Calculated properties

CSe in Pnma / rev-vdW-DF2 / hole mass (harmonic mean over directions) 1.875 m_e
intermetallic Mn2FePtCo2 in P4mm / MACE-MPA-0 (machine-learned potential) / shear modulus (Hill average) 68.78 GPa / Young's modulus (Hill average) 183.2 GPa / elastic constant C11 233.3 GPa / elastic constant C12 134.8 GPa / elastic constant C13 172.1 GPa / elastic constant C33 216.1 GPa
CsKTeF6 in P312 / SevenNet-l3i5 (machine-learned potential) / volume 24.4 Å³ per atom
intermetallic ZrCoNi2Al4 in P4/mmm / DFT (LDA) (remark: doubtful: it includes the strain energy of another functional's geometry) / formation energy -0.52 eV per atom
NbAs in I41md, -2.25% uniaxial strain along [110] / HSEsol / energy relative to the unstrained cell 10.59 meV/atom / uniaxial stress, positive in tension -9.135 GPa
copper gallium manganese selenide (CuGa4MnSe8) in R3m / PET-OMat-S (machine-learned potential) (remark: without LO-TO splitting) / highest zone-center phonon 236 cm⁻¹
ZnCd5Se3Te3 in Pm / HSE12s / computed band gap 1.10 eV
intermetallic Ti4Ru2NiAl9 in P4mm / HSE12s / volume 14.6 Å³ per atom
Sr3RuFe2O9 in P-3m1, +1% biaxial strain in the (11-20) plane / DFT-HSE06 / largest spin moment on one atom 3.965 μB
BaGd2S3 in C2/m / PET-OMat-S (machine-learned potential) / elastic Debye temperature 280.4 K
tin scandium selenide (SnSc2Se4) in R-3m / DFT-HSE06 / computed smallest direct gap 1.606 eV
Mg2ZrSiO6 in R3 / TPSS / electron effective mass 1.70 electron masses
magnesium copper oxide (Mg7CuO8) in P4/mmm / DFT-r2SCAN / bulk modulus 171 GPa
MgAs2O6 in P-421m / DFT-PBEsol (remark: doubtful: the gap is so narrow that the bands may be crossed or inverted) / computed band gap 0.14 eV
calcium copper oxide (CaCuO2) in Cmmm / PBEsol+DMFT / computed band gap 1.35 eV; vs experiment: CaCuO2 (P4/mmm): band gap 1.5 eV
ordered Ge0.125Si0.875 in Cm / GW (G0W0 from PBEsol) / computed smallest direct gap 1.317 eV
silver gallium selenide (AgGaSe2) in Ibam / rev-vdW-DF2 / electron effective mass 0.34 electron masses
Cd2GeSe4 in Fmm2 / DFT-HSE06 / computed band gap 2.31 eV
intermetallic Zr3Rh2Ga4 in P-6, pressurized to 8 GPa / vdW-DF3-opt1 / volume 16.1 Å³ per atom
magnesium aluminum phosphide (Mg3Al2P4) in C2/c / DFT-HSE06 / computed smallest direct gap 2.186 eV
Y2Si2O7 in P21/m, (010) biaxial strain, ε = +0.5% / DFT-r2SCAN / computed smallest direct gap 6.047 eV
Al2Cu in I4/mmm / r2SCAN+D3(BJ) (remark: doubtful: it includes the strain energy of another functional's geometry) / energy relative to the I4/mcm structure 64.78 meV/atom
C24H14N2O2Se2 in P21/c / HSEsol (remark: doubtful) / hole mass (harmonic mean over directions) 4.204 m_e
tetragonal CaTiO3, +0.75% strain applied along the [110] axis / DFT-r2SCAN (remark: doubtful) / hole mass (harmonic mean over directions) 1.934 m_e
barium strontium tungsten oxide (Ba2SrWO6) in C2/m, +2.25% (010) biaxial strain, out-of-plane dimension fixed / DFT-PBEsol / computed band gap 2.80 eV
iron cobalt silicide (Fe5Co4Si3) in Imm2 / DFT-PBEsol / formation energy -0.42 eV per atom
SnSi5CGe5 in P3m1 / MS0 / density of states within about 0.4 eV of the Fermi level 0.095 states/eV per atom
potassium barium phosphide (KBaP) in F-43m, (110) biaxial strain, ε = -2.4% / DFT-HSE06 / computed smallest direct gap 1.972 eV / energy relative to the unstrained cell 6.485 meV/atom / mean in-plane stress, positive in tension -1.158 GPa
lithium strontium silver phosphide (LiSr2AgP2) in P-6m2 / DFT-r2SCAN / elastic Debye temperature 352.7 K
intermetallic CrCo in Pm-3m / r2SCAN-L (remark: doubtful) / density of states within about 0.4 eV of the Fermi level 0.840 states/eV per atom / spin polarisation near the Fermi level 77.79 % / largest spin moment on one atom 1.853 μB
intermetallic Ru3Co2 in I4/mmm, +1.2% strain applied along the [001] axis / DFT-r2SCAN (remark: doubtful: it relaxed to a cell whose proportions differ from the given one's by over 8%) / volume 12.7 Å³ per atom
intermetallic Zr2Pt7 in C2/m / MACE-MPA-0 (machine-learned potential) / bulk modulus 191 GPa